First-principles data

orthorhombic Zn2Si (space group Immm, #71) / HSE / density of electronic states g(E) within roughly 0.2 eV on either side of the Fermi level 0.283 states/eV per atom / Fermi-surface average of vF 13.38 10⁵ m/s
Ca2RhPt3 (space group R-3m) / rev-vdW-DF2 / density of electronic states g(E) within roughly 0.2 eV on either side of the Fermi level 0.421 states/eV per atom
orthorhombic RhCu3 (space group Pmmm, #47) / HSE / density of electronic states g(E) within roughly 0.2 eV on either side of the Fermi level 0.531 states/eV per atom / Fermi-surface average of vF 4.862 10⁵ m/s
L21 TiNi2Ga / WC / density of electronic states g(E) within roughly 0.2 eV on either side of the Fermi level 0.833 states/eV per atom / Fermi-surface average of vF 2.785 10⁵ m/s
hexagonal molybdenum mononitride (MoN) (space group P63/mmc, #194), biaxially strained by -2.4% in the (10-10) plane / r²SCAN / density of electronic states g(E) within roughly 0.2 eV on either side of the Fermi level 0.356 states/eV per atom / ΔE vs. the undeformed cell 29.16 meV atom⁻¹ / mean in-plane stress (negative in compression) -20.03 GPa
Ba4Cu (space group Pm-3m), on the lattice of Ba4Pt / WC / density of electronic states g(E) within roughly 0.2 eV on either side of the Fermi level 1.206 states/eV per atom
rhombohedral AlGa (space group R-3m, #166) / PBEsol+SOC / density of electronic states g(E) within roughly 0.2 eV on either side of the Fermi level 0.398 states/eV per atom / Fermi-surface average of vF 14.15 10⁵ m/s
tetragonal Zr2As (space group I4/mmm, #139), under 4 GPa pressure / GGA-PBEsol / density of electronic states g(E) within roughly 0.2 eV on either side of the Fermi level 0.572 states/eV per atom
orthorhombic VPt5 (space group Cmmm, #65) / r²SCAN / density of electronic states g(E) within roughly 0.2 eV on either side of the Fermi level 1.053 states/eV per atom / near-EF spin polarization 28.38 % / maximum spin magnetic moment on a single atom 1.478 Bohr magnetons
orthorhombic Mg2CdNi3Zn2 (space group Immm, #71) / r²SCAN / density of electronic states g(E) within roughly 0.2 eV on either side of the Fermi level 0.312 states/eV per atom
tetragonal BaCaSr4In2O2 (space group I4/mmm, #139), [001]–[100] shear strain: +1.12% / optB88-vdW / density of electronic states g(E) within roughly 0.2 eV on either side of the Fermi level 0.828 states/eV per atom
orthorhombic scandium monogermanide (ScGe) (space group Cmcm, #63) / r2SCAN+SOC / density of electronic states g(E) within roughly 0.2 eV on either side of the Fermi level 0.470 states/eV per atom / Fermi-surface average of vF 4.757 10⁵ m/s
NbRuPd (space group P63/mmc) / HISS+SOC / density of electronic states g(E) within roughly 0.2 eV on either side of the Fermi level 0.400 states/eV per atom
Ta2AlC MAX phase / rev-vdW-DF2 / density of electronic states g(E) within roughly 0.2 eV on either side of the Fermi level 0.340 states/eV per atom
tetragonal Au5InSb (space group P4/mmm, #123) / r2SCAN+rVV10 / density of electronic states g(E) within roughly 0.2 eV on either side of the Fermi level 0.311 states/eV per atom
monoclinic tungsten diarsenide (WAs2) (space group C2/m, #12) / r²SCAN / density of electronic states g(E) within roughly 0.2 eV on either side of the Fermi level 0.357 states/eV per atom
hexagonal Ti4GaSn (space group P-6m2, #187) / HLE17 / density of electronic states g(E) within roughly 0.2 eV on either side of the Fermi level 1.035 states/eV per atom
trigonal Cu2AgSn2 (space group P-3m1, #164) / r²SCAN (remark: doubtful) / density of electronic states g(E) within roughly 0.2 eV on either side of the Fermi level 0.375 states/eV per atom
hexagonal Ti4ZnInO2 (space group P-6m2, #187), biaxially strained by +2.4% in the (10-10) plane / r²SCAN / density of electronic states g(E) within roughly 0.2 eV on either side of the Fermi level 0.707 states/eV per atom / ΔE vs. the undeformed cell 13.06 meV atom⁻¹ / mean in-plane stress (negative in compression) 6.297 GPa
tetragonal CuNi2Co3 (space group P4/mmm, #123) / HSE / density of electronic states g(E) within roughly 0.2 eV on either side of the Fermi level 0.426 states/eV per atom / near-EF spin polarization -53.06 % / maximum spin magnetic moment on a single atom 2.195 Bohr magnetons
hexagonal Pd2Si3 (space group P63/mmc, #194) / HSEsol / density of electronic states g(E) within roughly 0.2 eV on either side of the Fermi level 0.218 states/eV per atom
tetragonal RuNiCu (space group P4mm, #99), using the CoNiCu cell parameters / r²SCAN / density of electronic states g(E) within roughly 0.2 eV on either side of the Fermi level 1.026 states/eV per atom
WMoPt4 (space group P4/mmm), +0.8% uniaxial strain along [001] / HSE / density of electronic states g(E) within roughly 0.2 eV on either side of the Fermi level 0.528 states/eV per atom / ΔE vs. the undeformed cell 0.579 meV atom⁻¹ / uniaxial stress (+ tensile, − compressive) 2.140 GPa
orthorhombic MoAl2 (space group Cmmm, #65), using the TaAl2 cell parameters / MN15-L / density of electronic states g(E) within roughly 0.2 eV on either side of the Fermi level 0.740 states/eV per atom